DFT results

the reaction P2* → 2 P* on Ni-terminated δ-Ni2Si(100) (axes b < a < c) was studied in harmonic transition-state theory on r2SCAN+rVV10//rev-vdW-DF2 (remark: the same calculation in rev-vdW-DF2 missed its lab check on barriers; the surface itself rearranges; the saddle has no imaginary mode on a rigid slab; the barrier may be too low, as DFT didn't follow the whole path), where its log10 of the backward rate constant in s⁻¹ (300 °C, per site at unit coverages) equals 6.1.

a pair of neutral Na and P atoms in vacuum (lowest electronic state found, head-on collision, vs. center-of-mass energy) was studied in scalar-relativistic PBE0 (remark: not checked against measurements), where its distance of closest approach (at 1000 eV) equals 0.3628 Å and its distance of closest approach (at 3000 eV) equals 0.2231 Å.

Within r²SCAN, Al on W's site in amorphous W39Si23N38 (mean over sites) (remark: not checked against measurements; a learned potential made the glass; some hops don't start from their lowest state; sites were chosen for an easy hop of the host's atom) is found to have a binding energy to a neighbouring W vacancy (positive if they attract) of 0.00 eV, a barrier to hop into a neighbouring W vacancy of 0.45 eV and an activation energy of the vacancy hop relative to W's own (barrier difference less binding) of -1.02 eV.

an orthorhombic (Pca2_1) Hf$_{0.5}$Zr$_{0.5}$O$_{2}$(111) ferroelectric capacitor with Ru(0001) electrodes at zero bias (6 cation planes thick, ordered alloy, hcp Ru strained to fit the film, abrupt single-domain model, polarization counted from cubic fluorite, with Ta in place of all the outermost cations and 1/2 O added for each outermost cation at its top interface, polarized toward the top interface) was studied in RPBE on r2SCAN+rVV10 geometries (remark: the same calculation in HSE06 missed its lab check; the film became distorted at an interface), where its electron barrier (interface that the polarization points away from) equals 1.53 eV, its electron barrier (interface that the polarization points toward) equals 1.14 eV, its hole barrier (interface that the polarization points away from) equals 2.59 eV and its hole barrier (interface that the polarization points toward) equals 2.98 eV.

A V$_{As}$ center in GaAs (charge 0, spin 1/2, about Cs symmetry, nucleus: As with 4 Ga at 2.44 to 2.48 Å, 2.48 Å from the atom with the most spin, mean of 2 alike) was studied in HSE06 (remark: this charge is never the stable one; the isotropic part lacks core polarization; in a test radical the isotropic part was over 25% off the all-electron value), where its principal ⁷⁵As hyperfine value (smallest in size) equals 104 MHz, its principal ⁷⁵As hyperfine value (middle in size) equals 109 MHz and its principal ⁷⁵As hyperfine value (largest in size) equals 159 MHz.

Within HSE06 on r2SCAN geometries, an O atom (bonded to 2 Ga and 1 Zn; 3.02 Å from the defect) at an O vacancy holding one H (charge +1; as H on metal; the missing O was bonded to 3 Ga; nearest metals Ga at 1.9 Å, Ga at 2.4 Å, Ga at 2.6 Å, Ga at 3.0 Å and Zn at 3.3 Å) in amorphous oxide of Ga and Zn in the atomic ratio 2:1 (remark: such values missed their lab check; a learned potential made the glass; includes a lasting rearrangement of the glass) is found to have a quadrupole coupling C_Q of ¹⁷O of -5.52 MHz.

Within r2SCAN ΔSCF on r2SCAN+rVV10 geometries, a surface Mo atom (bonded to 10 Mo, and to C of the adsorbate; 0.1 Å above the adsorbate-free surface's top heavy atom; one of 2 alike) beside reacted tricarbonyl(2,3-dimethylbutadiene)ruthenium (split into C8H10O2Ru (on Mo) and CO (on Mo)) on clean Mo(110) (θ = 0.89 nm⁻²) (remark: its lab check passed, but had no case like this; other products may be lower) is found to have a core-level Mo 3d5/2 binding energy (from the Fermi level, calibrated to one measured line) of 227.71 eV, a core-level Mo 3d5/2 binding-energy shift (relative to the substrate's own line) of -0.18 eV, an initial-state part of the Mo 3d5/2 shift (relative to the substrate's own line) of -0.14 eV and a final-state (screening) part of the Mo 3d5/2 shift (relative to the substrate's own line) of -0.04 eV.

Within LAK on r2SCAN geometries, an In atom (bonded to 6 O; 2.86 Å from the defect) at interstitial H (charge -1; as a hydroxyl; nearest metals Ga at 2.3 Å, In at 2.6 Å, In at 2.7 Å, Ga at 2.7 Å and In at 2.9 Å) in non-crystalline In–Ga–Zn oxide with [In]:[Ga]:[Zn] = 2:2:1 (remark: such values missed their lab check, which had only other elements; a learned potential made the glass; the structure isn't a minimum in HSE06; metals trap two of the electrons, and in HSE06 such forms are almost never as stable as charge +1; the sign means little, as η is near 1) is found to have a quadrupole coupling C_Q of ¹¹⁵In of 119 MHz.

Within DD-RSH-CAM, interstitial Na in beta-MoSi2 [P6222] (remark: the guest may have taken a host atom's site; this charge state isn't settled) is found to have a distance from the Na atom to its nearest neighbour, Si (charge -1) of 2.30 Å.

the gas-phase reaction Ca(C5Me5)2 → Ca(C5Me5) + C5Me5 was studied in ωB97M-V//PBE0-D3(BJ) (remark: not checked against measurements), where its bond dissociation enthalpy at 298 K equals 354.2 kJ/mol, its Gibbs energy of reaction at 298 K and 1 bar equals 293 kJ/mol, its Gibbs energy of reaction at 500 K and 1 bar equals 248 kJ/mol and its Gibbs energy of reaction at 700 K and 1 bar equals 203 kJ/mol.

aqueous acid attack by H$_{3}$O⁺ on cluster-modeled ZrO$_{2}$ (ZrF$_{3}$-OZr(OH)$_{3}$) with hydrolytic Zr-O bond rupture (1 M etchant, +3 explicit H2O, hydrolytic cleavage) was studied in ωB97M-V/SMD//B3LYP-D4 (remark: this method missed its lab check; includes the metal's uptake of water; the metal may hold too few waters; forms with a further bridge, which can be much lower, were left out), where its Gibbs energy of the reactant complex relative to the separated reactants (25 °C) equals -120.6 kJ/mol, its Gibbs energy of the transition state relative to the separated reactants (Zr-O breaks, 25 °C) equals -68.0 kJ/mol and its Gibbs energy of the product complex relative to the separated reactants (25 °C) equals -86.7 kJ/mol.

Within ωB97M(2) with measured sublimation enthalpies and rev-vdW-DF2's formation energy of the solid, the reaction IrH(PF3)4(g) + 5 AlH3(N(CH3)3)(g) → IrAl(s) + 4 AlF3(g) + 5 N(CH3)3(g) + 2 H2(g) + 4 PH3(g) (remark: the same calculation in ωB97M-V missed its lab check) is found to have a reaction enthalpy at 298 K of -7.56 eV.

Within r²SCAN, N at the asymmetric 52.2° grain boundary (3 -4 0)/(2 -11 10) (Σ75) in fcc Ir (lowest arrangement found, 3.61 solute atoms per nm²) (remark: the solute changed the boundary's structure) is found to have a shortest N-Ir distance of 1.85 Å, a mean Bader charge of the N solute atoms of -0.85 e and a mean Voronoi volume of the N solute atoms of 12.2 Å³.

Within LAK on r2SCAN geometries, an O atom (bonded to 2 In, 1 Ga and 1 Zn at 1.90 to 2.20 Å) in non-crystalline In–Ga–Zn oxide with [In]:[Ga]:[Zn] = 1:2:1 (no defects, quench #4) (remark: such values missed their lab check; a learned potential made the glass) is found to have a quadrupole coupling C_Q of ¹⁷O of -1.36 MHz.

Within r2SCAN+rVV10, a 5-layer stack of GaSe in AbbA BccB CaaC AbbA BccB stacking (stacking written from the bottom layer up, anion sites capitalized) is found to have a lattice constant (fixed at the lone layer's) of 3.751 Å.

gaseous Hf(EtCp)(NMe2)2 (name: bis(dimethylamido)(ethylcyclopentadienyl)hafnium) was studied in B2GP-PLYP-D3(BJ)//ωB97X-D3(BJ) (remark: not checked against measurements; more diffuse functions might bind the anion more), where its adiabatic electron affinity equals 0.19 eV and its anion vertical detachment energy equals 0.26 eV.

A Cl$_{C}$ center in 4H-SiC (polytype 4H, site C_h, q = +3, N$_{def}$ = 1E20 cm^-3, carrier scattering excluded) was studied in r2SCAN + T-matrix and Boltzmann transport (remark: this method missed its lab check on dopants that give free carriers), where its mean phonon-defect scattering rate from the mass change alone (2 THz) equals 0.052 ns⁻¹, its mean phonon-defect scattering rate from the mass change alone (3 THz) equals 0.28 ns⁻¹, its mean phonon-defect scattering rate from the mass change alone (4 THz) equals 1.0 ns⁻¹, its mean phonon-defect scattering rate from the mass change alone (6 THz) equals 7.9 ns⁻¹, its mean phonon-defect scattering rate from the mass change alone (8 THz) equals 47 ns⁻¹ and its mean phonon-defect scattering rate from the mass change alone (12 THz) equals 23 ns⁻¹.

A V$_{Zn}$ center in ZnO (charge +1, spin 3/2, about C3v symmetry, nucleus: Zn with 4 O at 1.94 to 2.00 Å, 2.0 Å from the atom with the most spin, mean of 6 alike) was studied in PBEsol on HSE06 geometries, where its quadrupole coupling eQVzz/h of ⁶⁷Zn equals 10.8 MHz and its net spin on the atom (in its Voronoi cell) equals 0.018 electrons.

Within ωB97M-V//r2SCAN+rVV10, GaEt3 adsorbed on dried amorphous SiO2, with strained, exposed Si and 1.4 free OH per nm² (undissociated, 0.69 molecules/nm²) (remark: the same calculation in r2SCAN+rVV10 missed its lab check; one small patch, and a learned potential made the glass; the surface is metastable, as it has a lower form; at best metastable, as a reacted form is lower in r2SCAN+rVV10) is found to have an adsorption energy (negative if bound) of -0.95 eV.

a Si dangling bond (backed by two Ge and one O) with added OH near the interface of HfO2/SiO2 on Si0.75Ge0.25(001) strained to Si (depth 0.4 Å in Si$_{0.75}$Ge$_{0.25}$, interface 4 = lower (001) Si$_{0.75}$Ge$_{0.25}$ face meeting SiO$_{2}$) was studied in HSE06 (remark: one site in one model; the site was built around H, so may be tight; a lower structure may be missing; not checked against measurements), where its passivation reaction energy (negative if exothermic) exchanging atoms with O2 molecules and H2 molecules (Fermi level at mid-gap of Si0.75Ge0.25) equals -4.81 eV and its passivation reaction energy (negative if exothermic) from H2O, releasing 1/2 H2 (Fermi level at mid-gap of Si0.75Ge0.25) equals -2.19 eV.

Within ωB97M-V//ωB97X-D3(BJ), gaseous MoSF3 (name: trifluorosulfidomolybdenum) (remark: not checked against measurements) is found to have a vertical ionization energy of 9.07 eV, an adiabatic ionization energy of 8.66 eV, a vertical electron affinity of 2.11 eV, an adiabatic electron affinity of 2.70 eV and an anion vertical detachment energy of 3.20 eV.

Diffusion of interstitial Al in β-Si$_{3}$N$_{4}$ [P6$_{3}$/m] (path: the lowest for long-range travel along one line, charge +3) was studied in r²SCAN (remark: not checked against measurements), where its migration barrier at a hydrostatic volume change of -1.5% equals 0.258 eV, its migration barrier at a hydrostatic volume change of +1.5% equals 0.222 eV, its migration barrier at -2% biaxial strain in the (001) plane equals 0.334 eV, its migration barrier at +2% biaxial strain in the (001) plane equals 0.158 eV, its migration barrier at -1% strain under uniaxial stress along [100] equals 0.242 eV and its migration barrier at +1% strain under uniaxial stress along [100] equals 0.217 eV.

A C$_{F}$ center in rutile MgF$_{2}$ was studied in r²SCAN (remark: the spin is unsure; a lower state may be missing), where its unpaired electrons (charge +5) equals 0.0.

Within rev-vdW-DF2//r2SCAN+rVV10, the reaction Hf(NMe2)4 → HfC8H24N4(H)* (in which the surface's O-H bond parts, with what it took from the surface in brackets; Hf(NMe2)4 = tetrakis(dimethylamido)hafnium) on amorphous HfO2 with 6.7 OH per nm² (1.19 nm² cell) (remark: not checked against measurements; one patch of a glass that a learned potential made) is found to have a reaction energy (from the separated reactants to the adsorbed products) of -2.49 eV.